Calculated properties

clean W(110) surface, C atom (bonded to 3 F and C; C-F 1.34 to 1.35 Å, C-C 1.51 Å) of intact adsorbed hexafluoroacetylacetone (enol), surface coverage 0.88 nm⁻²
functional: r2SCAN+rVV10
perpendicular height above the outermost heavy atom of the adsorbate-free substrate: 3.2 Å

the aqueous cleavage of the Si-Ge bond of Si(SiH3)2(OH)-GeH3 (a cluster model of SiGe) by water, 3 further explicit waters, in pure water, direct path with no adduct
functional: LC-ωPBE-D3(BJ)/SMD//B3LYP-D4
remark: this method missed its lab check; in ωB97M-V/SMD it lies below a neighboring minimum, so is no barrier from that side
G(TS1) − G(separated reactants) at 25 °C (forming Si–O and breaking Si–Ge with H transfer): 80.2 kJ/mol
Gibbs free energy change from the isolated reactants to the second transition state (hydrogen transfer) at 25 °C: 83.0 kJ/mol

As–Pd pair (neutral atoms, isolated), lowest state found, E(AB) − E(A) − E(B)
functional: scalar-relativistic MP2
remark: not checked against measurements
interatomic potential energy U(r) at r = 1 Å: 169.1 eV
interatomic potential energy U(r) at r = 1.1 Å: 103.3 eV
interatomic potential energy U(r) at r = 1.2 Å: 62.94 eV
interatomic potential energy U(r) at r = 1.3 Å: 38.14 eV
interatomic potential energy U(r) at r = 1.4 Å: 22.65 eV
interatomic potential energy U(r) at r = 1.5 Å: 12.81 eV

H at an interstitial site in amorphous In-Ga-Zn oxide (In:Ga:Zn = 1:3:2 at. ratio), site-averaged
functional: HISS + transition-state theory with r2SCAN prefactors
remark: a learned potential made the glass; not checked against measurements
log₁₀ Γ (Γ in s⁻¹), minimum-barrier O-to-O proton hop, charge +1, T = 100 °C: 4.0
log₁₀ Γ (Γ in s⁻¹), minimum-barrier O-to-O proton hop, charge +1, T = 250 °C: 6.5
log₁₀ Γ (Γ in s⁻¹), minimum-barrier O-to-O proton hop, charge +1, T = 400 °C: 7.9

gas-phase dissociation ZnMe(NEt2)⁺ → ZnMe⁺ + NEt2
functional: ωB97M-V//ωB97X-D3(BJ)
remark: not checked against measurements
dissociation energy at 0 K: 3.13 eV

zinc blende GaN with B on 2.08% of the cation sites, stress-free, one quasi-random Ga47BN48 cell
functional: PBEsol
remark: not checked against measurements
unit-cell dimension a: 4.479 Å

Pt(111) with a terrace Cl density of 3.7 per nm², etch step *PtCl2 + *Cl → PtCl3(g) (the Pt is an adatom, and takes Cl from the terrace), cell area 1.07 nm²
functional: RPBE//r2SCAN+rVV10
remark: not checked against measurements; its electronic state is in doubt
reaction energy with the products still adsorbed: -0.45 eV
energy of reaction forming the adsorbed product, lowest-energy structure found: -0.53 eV

C–Na pair (neutral atoms, isolated), lowest state found, E(AB) − E(A) − E(B)
functional: scalar-relativistic LDA
remark: not checked against measurements
interatomic potential energy U(r) at r = 0.3 Å: 735.1 eV
interatomic potential energy U(r) at r = 0.35 Å: 520.4 eV
interatomic potential energy U(r) at r = 0.4 Å: 372.3 eV
interatomic potential energy U(r) at r = 0.45 Å: 269.1 eV
interatomic potential energy U(r) at r = 0.5 Å: 196.9 eV
interatomic potential energy U(r) at r = 0.6 Å: 109.4 eV